1. free pair of neutral gallium and tin atoms, lowest electronic state found, relative to the separated-atom limit: scalar-relativistic PBE0 (remark: not checked against measurements) interatomic potential at 0.3 Å 9480.3 eV, interatomic potential at 0.35 Å 6360.7 eV, interatomic potential at 0.4 Å 4477.3 eV, interatomic potential at 0.45 Å 3188.0 eV, interatomic potential at 0.5 Å 2267.3 eV, interatomic potential at 0.6 Å 1232.7 eV
2. interstitial H in amorphous InGaZnO4 (cooled at 270 K/ps), mean over 11 sites with 1 In + 1 Zn around the site, Fermi level at the conduction band minimum, against ½H2: HSE06 (remark: a learned potential made the glass; not checked against measurements) energy of formation at charge -1, taking only the hydride form for charge -1 0.71 eV
3. gas-phase reaction WMeCl5 → WCl5 + Me: ωB97M(2)//PBE0-D3(BJ) (remark: spin-orbit coupling is treated only roughly) BDE_298 104.6 kJ mol⁻¹
4. C (space group Fd-3m), Ge on C's site next to a vacancy of C, in its lowest form at each charge: r²SCAN (−/2−) CTL above the VBM 2.38 eV, pressure coefficient of the (-1/-2) transition level relative to the valence band maximum 2 meV/GPa, pressure coefficient of EC − ε(-1/-2) 3 meV/GPa
5. rhodium (Rh) (space group No. 225), O_i center, P_H2O = P_H2 = 1 bar, solid solution only, compounds not considered: r2SCAN+rVV10 on rescaled r2SCAN geometries (remark: the same calculation in r2SCAN missed its lab check on heats of solution) log10 of the oxygen solubility (atoms per host atom) at 100 °C -47.4, log10 of the oxygen solubility (atoms per host atom) at 400 °C -27.2, log10 of the oxygen solubility (atoms per host atom) at 800 °C -17.7
6. one Nb adatom on free-standing graphene with a H-saturated four-atom hole (one C and its three neighbours removed), one H per each of 6 edge atoms: rev-vdW-DF2 on r2SCAN+rVV10 geometries (remark: the same calculation in r2SCAN+rVV10 missed its lab check) transition-state energy for penetration relative to the free atom -3.13 eV, energy relative to an adatom on the pristine sheet at the transition state for passing through -1.66 eV
7. splitting of chemisorbed SiClF into adsorbed SiF and a chlorine adatom on Si-terminated Mo3Si(110): rev-vdW-DF2 (remark: this method missed its lab check) activation energy from the adsorbed reactant 0.44 eV
8. TiSi2 (space group Fddd), interstitial P, most stable site, P takes a site of Si and pushes that atom out, P next to 4 Si and 4 Ti, host Si displaced off the lattice sites: r²SCAN (remark: rough, from a coarse k-mesh) relaxation volume ΔV_rel 16.9 Å³
9. H-covered GaP(001)-2×2, reaction Al(CH3)3(g) + H* → Al(CH3)2* + CH4(g) (exchange with a surface group; the molecule's C atom bonds to the surface group's H atom, and the rest of the molecule stays on the surface) at a surface P atom, every dimer bearing a single H, lateral cell area of 1.18 nm²: r2SCAN+rVV10 (remark: not checked against measurements) barrier height referenced to the adsorbed state 0.83 eV, transition-state energy relative to the separated reactants -0.21 eV, Ea,rev (from adsorbed products) 0.93 eV
10. F-43m SiGe with [Ga_Si] = 1.5×10²¹ cm⁻³ (6.25% of Si sites), ordered alloy, neutral dopants in a periodic supercell, undoped r2SCAN lattice parameters, without SOC: LAK on r2SCAN geometries (remark: not checked against measurements) number of free holes contributed by each dopant atom 1
11. the gas-phase reaction Ru(cymene)(tmm) → Ru(cymene) + tmm, cymene: p-cymene, tmm: trimethylenemethane: a collision-limit estimate on r2SCAN-D4//PBE0-D3(BJ) with Lindemann falloff (remark: not checked against measurements; a species has a lower, rearranged form) log10 of the upper-bound rate coefficient in s⁻¹ (300 °C, 100 Pa N2 buffer gas) -22.0
12. Ba5Al5Sn (space group P-6m2), r2SCAN structure: r²SCAN specific Sharvin conductance, (0001) plane 0.125 ×10¹⁵ S/m², specific Sharvin conductance, (10-10) plane 0.152 ×10¹⁵ S/m², specific Sharvin conductance, (11-20) plane 0.159 ×10¹⁵ S/m², specific Sharvin conductance, (10-11) plane 0.161 ×10¹⁵ S/m²
13. vacancy-compensated Sc-doped Pca2₁ ZrO2, Sc on 6.25% of cation sites and vacancies on 1.56% of O sites, (001)-oriented film, ε = +3% (biaxial), one Zr30Sc2O63 special quasirandom structure, monodomain, x1 along the long cell axis, x3 along P referenced to fluorite: LDA (remark: not checked against measurements) elastic stiffness constant C44 74 GPa, elastic stiffness constant C55 63 GPa, elastic stiffness constant C66 89 GPa
14. Σ3 (111)[1-10] symmetric tilt grain boundary in bcc Ta: r²SCAN (remark: this method missed its lab check; a lower structure may exist; may depend on the cell's size) excess energy of the grain boundary per unit area 1.348 J/m², V_exc per unit area 0.20 Å
15. aluminum (Al) (space group No. 225), (111) coherent twin boundary, stretched by 3% perpendicular to the plane, with the work term for that constant stress included: LDA on r2SCAN geometries (remark: not checked against measurements) planar fault energy 47.7 mJ/m²
16. an extra Mg atom in amorphous Zr2Al2O7, charge +2, mean over cells: HSE06 on r2SCAN geometries (remark: not checked against measurements; a learned potential made the glass) diffusion barrier for 10 Å of travel starting at the global-minimum site 2.62 eV
17. Σ43 (761)[-111] symmetric tilt grain boundary in diamond-cubic Si: r²SCAN (remark: not checked against measurements; may depend on the cell's size) Griffith work of fracture to the crystal's plain, relaxed surfaces 2.83 J/m²
18. monoclinic hafnium oxide, N_O–Al_Hf pair, charge -1, spin 1/2, on the O site with 3 Hf at a mean 2.08 Å, about C1 symmetry, nucleus: Al with 5 O at 1.85 to 2.12 Å and 1 N at 1.99 Å, part of the defect, 1.99 Å from the atom with the most spin: PBEsol on HSE06 geometries (remark: this charge is never the stable one) ²⁷Al nuclear quadrupole coupling constant (NQCC) 4.50 MHz, spin density integrated over the atom's Voronoi cell -0.003 electrons
19. reaction 12 CoSi2(s) + Co(Me-amd)2(g) → Si3N4(s) + 13 CoSi(s) + 8 SiC(s) + 9 H2(g), Me-amd: N,N'-dimethylacetamidinate: r2SCAN+rVV10//rev-vdW-DF2 (remark: this method missed its lab check, putting depositions too far uphill) electronic energy of reaction -11.09 eV, reaction free energy at 200 °C with each gas at 1 bar -16.03 eV, reaction free energy at 300 °C with each gas at 1 bar -16.67 eV, reaction free energy at 400 °C with each gas at 1 bar -17.30 eV
20. H at the Σ11 (113)[1-10] STGB of Cu (fcc), interstitial occupancy, solute areal density of 1.18×10¹⁴ cm⁻²: LAK + Landauer transport (remark: the same calculation in r2SCAN missed its lab check on pure metals' clean boundaries; may not be converged) excess specific resistance relative to the clean boundary 0.0223 fΩ m², AR 0.0893 fΩ m², mean electron reflection probability 9.17 %, Landauer conductance divided by cross-sectional area 1.028 ×10¹⁵ S/m²
21. free pair of neutral argon and antimony atoms, lowest-lying state found, central collision (b = 0), energy in the centre-of-mass frame: scalar-relativistic ωB97M-V (remark: not checked against measurements) classical turning point at 1000 eV 0.596 Å, classical turning point at 3000 eV 0.4013 Å
22. interface between fcc Rh(111) and CsCl-type RuSi(110), bottom-up, matched 15:8 in-plane cells, ≤ 1.1% lattice strain, aligned close-packed directions: r²SCAN (remark: an idealized interface) net charge per unit area of the bottom Rh from Bader analysis -2.9 e/nm², net Bader charge per unit area on the top RuSi 2.9 e/nm²
23. Ir(311) surface vacancy (fcc), unreconstructed: RPBE + transition-state theory with r2SCAN vibrations (remark: the same calculation in r2SCAN missed its lab check on pure metals' adatoms) base-10 logarithm of the defect diffusion coefficient (cm²/s) parallel to [0-11] at 300 °C -17.0, log10 of the surface mass-transport diffusivity δD (cm³/s) at 100 °C along [0-11] -40.4, log10 of the surface mass-transport diffusivity δD (cm³/s) at 300 °C along [0-11] -29.5, log10 of the surface mass-transport diffusivity δD (cm³/s) at 400 °C along [0-11] -26.5
24. Al3Sc (space group Pm-3m), slip by 1/6[11-2] on (111), between atomic planes 2.43 Å apart, under 3% tensile strain along the plane's normal, counting the work against that constant stress: LDA on r2SCAN geometries (remark: not checked against measurements) γ_usf with in-plane atomic positions held fixed and relaxation along the plane normal 493 mJ/m², γ-surface energy at the full slip vector, atoms relaxed only perpendicular to the slip plane 446 mJ/m²
25. aqueous [NiCl3(OH)(H2O)]²⁻, distorted trigonal bipyramidal, triplet: ωB97M-V/SMD//B3LYP-D4 with no outer waters (remark: a species may have a lower form) minimum nickel–chlorine Wiberg bond index 0.22, highest nickel–chlorine Wiberg bond order 0.27, Wiberg bond order of the Ni–hydroxide bond 0.30, Ni–O(H2O) WBI 0.10
26. gas-phase dissociative ionization e⁻ + GeHMeCl2 → GeHMeCl + Cl⁺ + 2 e⁻: B2GP-PLYP-D3(BJ)//ωB97X-D3(BJ) (remark: not checked against measurements) thermochemical threshold at 0 K 17.06 eV
27. gas-phase dissociative ionization e⁻ + Nb(NtBu)H3 → Nb(NtBu)H2⁺ (rearranged) + H + 2 e⁻: B2GP-PLYP-D3(BJ)//ωB97X-D3(BJ) (remark: not checked against measurements; a ground state's spin is unsure) thermochemical threshold at 0 K 10.22 eV
28. BO(ad) → B(ad) + O(ad) on PtSi(011) (Si termination, b < a < c): harmonic transition-state theory on rev-vdW-DF2 (remark: this method missed its lab check on barriers; the surface itself rearranges) log10 of the reverse rate coefficient in s⁻¹ per surface site at 300 °C, for unit coverages of the reacting species 5.9
29. complexation of aqueous [MoOF4(H2O)] by HF to form [MoOF4(HF)] with loss of H2O: PBE0-D3(BJ)/SMD//B3LYP-D4 with no outer waters (remark: not checked against measurements, and ωB97M-V/SMD's mean absolute error on binding constants is 8.1 log units) log_10 K (25 °C) -6.5
30. dissociative electron attachment to gas-phase SbS yielding S⁻ and Sb: r2SCAN-D4//ωB97X-D3(BJ) (remark: not checked against measurements) thermochemical threshold at 0 K 1.59 eV
31. bcc Mo(211) surface with randomly deposited Cl at a coverage of 4.1 atoms/nm² after annealing, configurational average (2 samples), supercell area A = 146 Å²: r2SCAN + Boltzmann transport (remark: this method missed its lab check; the samples are probably one ordered structure) surface diffuseness 1 − p (0 = fully specular) 0.655, resistivity size-effect coefficient per surface, Δρ × t, thick-film limit, average over current directions 7.52 μΩ cm nm, thickness-normalized surface resistivity contribution, Δρ·t per surface, thick film, [1-1-1] current direction 6.75 μΩ cm nm, thickness-normalized surface resistivity contribution, Δρ·t per surface, thick film, [01-1] current direction 8.28 μΩ cm nm
32. the aqueous conversion of [ReO2(O2)(OH)(H2O)] (roughly octahedral, singlet, ligand bound by 2 O) to [ReO3(HO2)(H2O)] (trigonal bipyramidal, singlet, ligand bound by 1 O, protonated at O), balanced by liquid water; ligand, in any protonation state: peroxide: ωB97M-V/SMD//B3LYP-D4 with no outer waters (remark: not checked against measurements) change in standard Gibbs free energy at 25 °C 10.7 kJ mol⁻¹